Computed values

Calculations on AtCsMnO6 [P312, No. 149] with revM06 yield a calculated HOMO-LUMO gap of 4.064 eV and a maximum local spin moment of 3.088 μ_B.
With DFT (PBEsol), we obtain for the Al5MoRu6(001) surface [Immm, No. 71] (6.3 Å thick film) a DOS near E_F (about ±0.2 eV) of 0.807 states/eV per atom.
Calculations on neutral antisite Ba on the Sr sublattice in BaPtSrZn [R3m, No. 160] (28 atoms/cell) with DFT-LDA yield a DOS near E_F (about ±0.4 eV) of 0.604 states/eV per atom.
With DFT-LDA, we obtain for a two-dimensional (2D) nanosheet of BrOSc [Pmmn, No. 59] (2 ML) a hole effective mass (harmonic mean over directions) of 1.121 m_e.
With MACE-MPA-0 (machine-learned potential), we obtain for Fe2MoV5 [I4/mmm, No. 139] an enthalpy of formation of -0.10 eV per atom.
With HSE06 hybrid DFT, we obtain for In substituting for Bi in Bi2O2Se [I4/mmm] (25% In) a calculated largest gap near E_F of 1.857 eV and a calculated HOMO-LUMO gap of 1.857 eV.
Calculations on SnTiZr [P-62m, No. 189] with MS-B86bl yield a calculated band gap of 0.00 eV.
With r2SCAN meta-GGA, we obtain for Cl incorporated on the S sublattice (4-fold site) in BaCo2S3 [Cmcm, No. 63] (1 out of 12) a maximum local spin moment of 2.046 μ_B.
With HSEsol, we obtain for Ir2SnU2 [P4/mbm, No. 127] a calculated band gap of 0.00 eV.
With DFT (PBEsol), we obtain for a (010) surface slab of GePtZr2 (with a thickness of about 8 Å, orientation given in the ordered crystal's own axes) an a of 5.439 Å, a b of 7.598 Å, an avg. NN distance r_NN of 2.632 Å and a height difference Δz between the highest and lowest atoms of 6.164 Å.
Calculations on Y incorporated on the Lu sublattice in scheelite-type LuO4V (1 out of 4) with r²SCAN+D3(BJ)-ATM yield a substitution energy E_sub of -0.25 eV.
Calculations on Ni incorporated on the Ir sublattice in IrRh7 [Fm-3m, No. 225] (1 out of 4) with DFT-LDA yield a DOS near E_F (about ±0.4 eV) of 1.307 states/eV per atom.
Calculations on CoHfSi [P4/nmm, No. 129] with BEEF-vdW yield a DOS near E_F (about ±0.2 eV) of 0.739 states/eV per atom.
With HSE06 hybrid DFT, we obtain for the F6NiSr(11-20) surface [R-3m, No. 166] (3.6 Å thick film) a calculated smallest direct gap of 4.363 eV.
Calculations on AgBC4N4 [P-43m, No. 215] with rev-vdW-DF2 yield a calculated largest gap near E_F of 4.303 eV and a calculated HOMO-LUMO gap of 4.303 eV.
With PET-MAD-S 1.6 (machine-learned potential), we obtain for the AuPtSn4(101) surface [P4/mmm, No. 123] (11.4 Å thick film) an E_surf of 0.53 J/m2.